Relaxed structures from a DFT study of interstitial Li at the B core of the 30° Shockley partial in BAs (F-43m)

They can include metastable forms and reference structures, such as a clean host or a free molecule. Learned potentials proposed many of the starting structures, and made any amorphous part.

The defect in the perfect supercell (As288B288Li), relaxed in r2SCAN:
577
Lattice="17.5808 -16.5754 0 17.5808 16.5754 0 0 0 13.5337" pbc="T T T"
As 17.584 -14.502 0
B 19.536 -13.814 0
As 13.675 -11.739 0
As 19.534 -11.742 0.001
B 21.488 -11.053 0.001
B 15.629 -11.05 0
As 9.767 -8.978 -0.001
As 15.627 -8.978 0
As 21.485 -8.981 0.001
B 11.721 -8.288 0
B 17.581 -8.288 0.001
B 23.44 -8.294 0.004
As 11.72 -6.216 0
As 17.578 -6.216 0.001
As 23.431 -6.22 0.002
B 7.814 -5.526 0
B 13.673 -5.526 0
B 19.532 -5.524 0.001
B 25.385 -5.537 0.015
As 7.815 -3.454 0
As 13.673 -3.454 0
As 19.528 -3.452 0.001
As 31.278 -3.453 0.011
B 3.91 -2.763 0
B 9.768 -2.764 0
B 15.625 -2.763 0
B 21.48 -2.758 0.002
B 27.356 -2.75 0.013
As 3.909 -0.692 0
As 9.768 -0.693 0
As 15.625 -0.691 0
As 21.481 -0.686 0.001
As 27.349 -0.679 0
As 33.215 -0.687 0.001
B 0.006 0.001 0
B 5.862 -0.003 0
B 11.721 -0.003 0.001
B 17.578 0.001 0
B 23.434 0.006 0.001
B 29.307 0.004 0.001
As 5.861 2.068 0.001
As 11.722 2.068 0.001
As 17.579 2.073 0
As 23.438 2.078 -0.001
As 29.303 2.077 -0.001
B 7.814 2.756 0.001
B 13.674 2.76 0
B 19.532 2.764 0
B 25.393 2.765 -0.001
B 31.258 2.765 -0.001
As 7.814 4.827 0.003
As 13.675 4.832 0.001
As 19.533 4.836 -0.001
As 25.394 4.837 -0.001
B 9.77 5.508 0.004
B 15.628 5.524 0
B 21.486 5.527 -0.001
B 27.348 5.526 -0.001
As 9.775 7.575 0.013
As 15.629 7.596 0
As 21.488 7.598 -0.001
B 11.724 8.281 0
B 17.582 8.288 -0.001
B 23.441 8.288 -0.001
As 11.728 10.355 0.006
As 17.584 10.36 -0.001
As 23.442 10.36 -0.001
B 19.537 11.051 -0.001
As 19.538 13.122 -0.001
B 15.644 13.816 0.002
As 25.338 -3.414 0.092
B 16.606 -13.812 1.691
As 16.605 -11.741 1.692
As 22.464 -11.743 1.693
B 18.558 -11.051 1.692
B 12.698 -11.05 1.691
As 12.697 -8.978 1.691
As 18.556 -8.979 1.692
As 24.416 -8.983 1.695
B 8.79 -8.288 1.691
B 14.65 -8.288 1.692
B 20.51 -8.289 1.694
As 8.791 -6.216 1.691
As 14.649 -6.216 1.692
As 20.506 -6.217 1.694
As 26.374 -6.221 1.7
B 10.744 -5.526 1.692
B 16.602 -5.525 1.692
B 22.46 -5.525 1.697
B 28.326 -5.526 1.693
As 4.886 -3.454 1.691
As 10.744 -3.455 1.692
As 16.6 -3.453 1.692
As 22.439 -3.452 1.702
As 28.331 -3.454 1.699
B 6.838 -2.764 1.692
B 12.697 -2.764 1.692
B 18.552 -2.761 1.693
B 30.284 -2.759 1.692
As 0.981 -0.69 1.692
As 6.838 -0.693 1.692
As 12.697 -0.693 1.692
As 18.553 -0.689 1.692
As 24.408 -0.668 1.701
As 30.282 -0.687 1.692
B 2.933 0 1.692
B 8.791 -0.003 1.692
B 14.649 -0.001 1.692
B 20.506 0.003 1.692
B 26.369 0.005 1.695
B 32.236 0.002 1.691
As 2.932 2.071 1.692
As 8.791 2.068 1.693
As 14.65 2.071 1.692
As 20.508 2.075 1.691
As 26.37 2.077 1.691
As 32.234 2.074 1.691
B 4.885 2.76 1.692
B 10.745 2.756 1.694
B 16.603 2.763 1.692
B 22.461 2.766 1.691
B 28.325 2.764 1.691
As 10.747 4.826 1.696
As 16.604 4.835 1.691
As 22.463 4.838 1.691
As 28.325 4.836 1.691
B 6.837 5.521 1.693
B 12.698 5.521 1.693
B 18.557 5.526 1.691
B 24.417 5.526 1.691
As 12.7 7.593 1.694
As 18.558 7.598 1.691
As 24.418 7.598 1.691
B 8.789 8.281 1.694
B 14.653 8.286 1.691
B 20.511 8.289 1.691
As 14.655 10.358 1.693
As 20.512 10.36 1.691
B 16.608 11.051 1.691
B 22.466 11.05 1.691
As 16.613 13.122 1.694
B 18.564 13.813 1.692
B 24.376 -2.734 1.753
As 17.583 -14.503 3.383
B 19.536 -13.813 3.383
As 13.674 -11.74 3.383
As 19.535 -11.742 3.384
B 15.628 -11.05 3.383
B 21.488 -11.052 3.384
As 9.767 -8.978 3.383
As 15.627 -8.979 3.384
As 21.486 -8.98 3.385
B 11.72 -8.288 3.383
B 17.58 -8.288 3.384
B 23.439 -8.29 3.385
As 11.72 -6.216 3.383
As 17.578 -6.216 3.384
As 23.437 -6.218 3.386
B 7.814 -5.526 3.383
B 13.673 -5.526 3.384
B 19.53 -5.524 3.385
B 25.389 -5.526 3.387
As 7.815 -3.454 3.383
As 13.672 -3.454 3.384
As 19.523 -3.452 3.387
As 25.393 -3.452 3.4
As 31.26 -3.453 3.384
B 3.91 -2.763 3.383
B 9.768 -2.764 3.384
B 15.624 -2.763 3.384
B 21.472 -2.758 3.391
B 27.347 -2.758 3.385
As 3.909 -0.691 3.383
As 9.768 -0.693 3.384
As 15.625 -0.691 3.384
As 21.48 -0.685 3.385
As 27.348 -0.686 3.384
As 33.212 -0.69 3.383
B 0.003 0.001 3.383
B 5.862 -0.002 3.384
B 11.721 -0.003 3.384
B 17.577 0.001 3.383
B 23.431 0.012 3.39
B 29.303 0.002 3.383
As 5.861 2.07 3.384
As 11.722 2.068 3.385
As 17.578 2.073 3.383
As 23.436 2.082 3.385
As 29.302 2.074 3.383
B 7.815 2.759 3.384
B 13.674 2.761 3.384
B 19.531 2.765 3.383
B 25.392 2.766 3.383
B 31.256 2.764 3.383
As 7.814 4.831 3.385
As 13.675 4.832 3.384
As 19.533 4.837 3.383
As 25.394 4.838 3.383
B 9.768 5.521 3.385
B 15.627 5.525 3.383
B 21.486 5.528 3.382
B 27.348 5.526 3.383
As 9.769 7.593 3.386
As 15.629 7.596 3.383
As 21.488 7.599 3.382
B 11.721 8.286 3.384
B 17.582 8.288 3.383
B 23.441 8.288 3.382
As 11.724 10.358 3.385
As 17.584 10.36 3.383
As 23.442 10.36 3.383
B 13.676 11.051 3.383
B 19.537 11.05 3.383
As 19.539 13.122 3.383
B 15.632 13.814 3.382
B 16.606 -13.812 5.074
As 16.605 -11.741 5.075
As 22.465 -11.743 5.076
B 18.558 -11.051 5.075
B 12.697 -11.05 5.074
As 12.697 -8.978 5.075
As 18.556 -8.979 5.076
As 24.417 -8.981 5.076
B 8.79 -8.288 5.074
B 14.65 -8.288 5.075
B 20.509 -8.288 5.076
As 8.791 -6.216 5.075
As 14.649 -6.217 5.076
As 20.507 -6.216 5.076
As 26.372 -6.218 5.075
B 10.744 -5.526 5.075
B 16.602 -5.525 5.076
B 22.46 -5.525 5.076
B 28.325 -5.525 5.074
As 4.886 -3.454 5.074
As 10.744 -3.455 5.075
As 16.598 -3.453 5.076
As 22.456 -3.452 5.075
As 28.327 -3.453 5.074
B 6.839 -2.764 5.075
B 12.697 -2.764 5.076
B 18.548 -2.761 5.076
B 24.408 -2.756 5.075
B 30.28 -2.76 5.074
As 0.98 -0.69 5.074
As 6.839 -0.692 5.075
As 12.697 -0.693 5.076
As 18.552 -0.689 5.075
As 24.414 -0.683 5.074
As 30.28 -0.689 5.074
B 2.933 0 5.075
B 8.791 -0.002 5.075
B 14.649 -0.001 5.076
B 20.504 0.005 5.075
B 26.369 0.004 5.074
B 32.234 0.001 5.074
As 2.932 2.071 5.075
As 8.791 2.069 5.076
As 14.65 2.071 5.075
As 20.507 2.077 5.075
As 26.37 2.076 5.074
As 32.233 2.073 5.074
B 4.885 2.761 5.075
B 10.745 2.759 5.076
B 16.603 2.763 5.075
B 22.459 2.77 5.074
B 28.325 2.764 5.074
As 10.745 4.831 5.076
As 16.604 4.835 5.075
As 22.462 4.84 5.074
As 28.325 4.836 5.074
B 6.837 5.523 5.076
B 12.698 5.523 5.075
B 18.557 5.526 5.074
B 24.416 5.527 5.074
As 12.699 7.595 5.075
As 18.558 7.598 5.074
As 24.418 7.599 5.074
B 8.789 8.285 5.076
B 14.652 8.287 5.075
B 20.511 8.289 5.074
As 14.654 10.359 5.074
As 20.513 10.36 5.074
B 22.466 11.05 5.074
B 16.607 11.051 5.074
As 16.608 13.123 5.074
B 18.561 13.813 5.074
As 25.393 -3.452 6.749
As 17.583 -14.503 6.766
B 19.536 -13.813 6.767
As 13.674 -11.74 6.766
As 19.535 -11.741 6.767
B 15.628 -11.05 6.766
B 21.488 -11.052 6.767
As 9.767 -8.978 6.766
As 15.627 -8.979 6.767
As 21.486 -8.98 6.767
B 11.72 -8.288 6.766
B 17.58 -8.288 6.767
B 23.439 -8.289 6.767
As 11.72 -6.216 6.767
As 17.578 -6.216 6.768
As 23.438 -6.217 6.765
B 7.814 -5.526 6.766
B 13.673 -5.526 6.767
B 19.53 -5.524 6.767
B 25.39 -5.525 6.764
As 7.815 -3.454 6.767
As 13.672 -3.454 6.768
As 19.523 -3.452 6.765
As 31.26 -3.453 6.763
B 3.91 -2.763 6.766
B 9.768 -2.764 6.767
B 15.624 -2.763 6.768
B 21.472 -2.757 6.76
B 27.347 -2.757 6.762
As 3.909 -0.691 6.766
As 9.768 -0.693 6.767
As 15.625 -0.691 6.768
As 21.48 -0.685 6.765
As 27.349 -0.686 6.763
As 33.212 -0.689 6.765
B 0.003 0.001 6.766
B 5.862 -0.002 6.767
B 11.721 -0.003 6.767
B 17.577 0.002 6.767
B 23.431 0.013 6.759
B 29.303 0.003 6.764
As 5.861 2.07 6.767
As 11.722 2.068 6.766
As 17.579 2.073 6.767
As 23.436 2.082 6.763
As 29.302 2.074 6.765
B 7.815 2.76 6.767
B 13.674 2.761 6.767
B 19.531 2.765 6.767
B 25.392 2.766 6.764
B 31.256 2.764 6.765
As 7.815 4.831 6.767
As 13.675 4.833 6.766
As 19.533 4.837 6.766
As 25.394 4.838 6.765
B 9.768 5.521 6.767
B 15.628 5.525 6.767
B 21.486 5.528 6.766
B 27.348 5.526 6.766
As 9.769 7.593 6.766
As 15.629 7.596 6.766
As 21.488 7.599 6.766
B 11.721 8.286 6.767
B 17.582 8.288 6.766
B 23.441 8.288 6.766
As 11.724 10.358 6.764
As 17.584 10.36 6.765
As 23.442 10.36 6.766
B 13.677 11.051 6.766
B 19.537 11.051 6.766
As 19.539 13.122 6.765
B 15.632 13.814 6.765
As 22.44 -3.452 8.448
As 28.331 -3.454 8.449
B 24.377 -2.733 8.396
As 24.409 -0.667 8.447
B 16.607 -13.812 8.458
As 16.605 -11.74 8.458
As 22.464 -11.743 8.459
B 18.558 -11.051 8.459
B 12.698 -11.05 8.458
As 12.697 -8.978 8.458
As 18.556 -8.979 8.459
As 24.417 -8.983 8.457
B 8.79 -8.288 8.458
B 14.65 -8.288 8.459
B 20.51 -8.288 8.459
As 8.791 -6.216 8.458
As 14.649 -6.216 8.459
As 20.506 -6.216 8.459
As 26.375 -6.22 8.451
B 10.744 -5.526 8.459
B 16.602 -5.525 8.459
B 22.46 -5.525 8.455
B 28.327 -5.525 8.456
As 4.886 -3.454 8.458
As 10.744 -3.454 8.459
As 16.6 -3.453 8.459
B 6.838 -2.764 8.458
B 12.696 -2.764 8.459
B 18.552 -2.761 8.459
B 30.285 -2.758 8.455
As 0.981 -0.69 8.457
As 6.838 -0.693 8.458
As 12.697 -0.693 8.459
As 18.553 -0.689 8.459
As 30.282 -0.687 8.455
B 2.933 0 8.458
B 8.791 -0.003 8.459
B 14.649 -0.001 8.459
B 20.506 0.004 8.458
B 26.369 0.006 8.453
B 32.236 0.002 8.456
As 2.932 2.071 8.458
As 8.791 2.068 8.458
As 14.65 2.071 8.459
As 20.508 2.075 8.458
As 26.37 2.078 8.456
As 32.234 2.074 8.457
B 4.885 2.76 8.459
B 10.745 2.756 8.458
B 16.603 2.763 8.459
B 22.461 2.767 8.457
B 28.325 2.765 8.456
As 10.747 4.826 8.456
As 16.604 4.835 8.458
As 22.463 4.838 8.458
As 28.325 4.837 8.457
B 6.837 5.521 8.459
B 12.698 5.522 8.458
B 18.557 5.526 8.458
B 24.417 5.527 8.457
As 12.701 7.594 8.457
As 18.558 7.598 8.458
As 24.418 7.598 8.458
B 8.789 8.281 8.457
B 14.653 8.287 8.458
B 20.511 8.289 8.458
As 14.655 10.358 8.456
As 20.513 10.36 8.457
B 16.608 11.051 8.457
B 22.466 11.05 8.458
As 16.614 13.123 8.454
B 18.564 13.814 8.456
As 17.584 -14.502 10.149
B 19.537 -13.813 10.15
As 13.675 -11.739 10.149
B 15.629 -11.05 10.15
As 9.767 -8.978 10.15
B 11.721 -8.288 10.15
B 23.44 -8.293 10.149
As 23.431 -6.22 10.149
B 7.814 -5.526 10.15
B 25.385 -5.536 10.137
As 31.279 -3.453 10.136
As 25.339 -3.413 10.057
B 3.91 -2.763 10.149
B 21.48 -2.758 10.148
B 27.356 -2.749 10.134
As 3.909 -0.692 10.15
As 21.482 -0.686 10.149
As 27.349 -0.678 10.147
As 33.216 -0.687 10.147
B 0.006 0.002 10.149
B 23.434 0.006 10.147
B 29.307 0.004 10.146
As 23.438 2.078 10.149
As 29.303 2.077 10.148
B 19.532 2.764 10.15
B 25.393 2.765 10.149
B 31.258 2.765 10.149
As 7.814 4.827 10.149
As 19.533 4.836 10.15
As 25.394 4.837 10.149
B 9.77 5.509 10.148
B 21.486 5.527 10.149
B 27.348 5.526 10.149
As 9.775 7.576 10.139
As 15.63 7.596 10.149
As 21.488 7.598 10.149
B 17.582 8.288 10.149
B 23.441 8.288 10.149
As 11.729 10.355 10.143
As 17.584 10.36 10.149
As 23.442 10.36 10.149
B 13.682 11.05 10.149
B 19.537 11.051 10.149
As 19.538 13.122 10.149
B 15.645 13.816 10.145
As 19.535 -11.742 10.15
B 21.488 -11.053 10.151
As 15.627 -8.978 10.15
As 21.485 -8.981 10.151
B 17.581 -8.288 10.151
As 11.72 -6.216 10.15
As 17.579 -6.216 10.151
B 13.673 -5.526 10.151
B 19.532 -5.524 10.151
As 7.815 -3.454 10.15
As 13.673 -3.454 10.151
As 19.528 -3.452 10.15
B 9.768 -2.764 10.15
B 15.625 -2.763 10.151
As 9.768 -0.693 10.151
As 15.625 -0.691 10.151
B 5.862 -0.003 10.15
B 11.721 -0.003 10.151
B 17.578 0.001 10.15
As 5.861 2.068 10.15
As 11.722 2.068 10.15
As 17.579 2.073 10.15
B 7.814 2.756 10.15
B 13.674 2.76 10.151
As 13.675 4.832 10.15
B 15.628 5.524 10.15
B 11.725 8.281 10.151
B 16.609 -13.81 11.841
As 16.606 -11.739 11.842
As 22.461 -11.748 11.843
B 12.698 -11.05 11.841
B 18.559 -11.05 11.842
As 12.697 -8.978 11.842
As 18.557 -8.978 11.843
As 24.404 -8.999 11.843
B 8.79 -8.288 11.841
B 14.651 -8.288 11.842
B 20.51 -8.288 11.843
As 26.372 -6.332 11.843
As 8.791 -6.216 11.842
As 14.65 -6.216 11.842
As 20.506 -6.216 11.843
B 10.744 -5.526 11.842
B 16.603 -5.525 11.843
B 22.46 -5.525 11.843
B 28.343 -5.537 11.841
Li 26.373 -4.142 11.842
As 4.886 -3.454 11.841
As 10.744 -3.455 11.842
As 16.601 -3.453 11.843
As 22.452 -3.453 11.842
As 28.436 -3.414 11.84
B 6.838 -2.764 11.842
B 12.697 -2.764 11.842
B 18.554 -2.761 11.843
B 24.398 -2.749 11.842
B 30.356 -2.735 11.84
As 0.98 -0.691 11.841
As 6.838 -0.693 11.842
As 12.697 -0.693 11.842
As 18.554 -0.689 11.842
As 24.414 -0.678 11.841
As 30.294 -0.669 11.84
B 2.933 -0.001 11.842
B 8.791 -0.003 11.842
B 14.649 -0.001 11.842
B 20.507 0.003 11.842
B 26.37 0.004 11.84
B 32.246 0.01 11.84
As 2.931 2.07 11.842
As 8.791 2.068 11.843
As 14.65 2.071 11.842
As 20.508 2.075 11.841
As 26.371 2.076 11.841
As 32.237 2.079 11.841
B 4.883 2.757 11.842
B 10.745 2.757 11.843
B 16.603 2.763 11.842
B 22.461 2.766 11.841
B 28.325 2.764 11.841
As 10.747 4.827 11.843
As 16.604 4.834 11.842
As 22.463 4.837 11.841
As 28.325 4.836 11.841
B 6.834 5.509 11.843
B 12.699 5.521 11.842
B 18.557 5.526 11.841
B 24.417 5.526 11.841
As 12.702 7.593 11.842
As 18.558 7.598 11.841
As 24.418 7.598 11.841
B 8.791 8.206 11.843
B 14.653 8.286 11.841
B 20.511 8.289 11.841
As 14.657 10.358 11.841
As 20.513 10.36 11.841
B 22.466 11.05 11.841
B 16.609 11.05 11.841
As 16.613 13.122 11.841
B 18.564 13.813 11.841
B 13.682 11.05 13.532
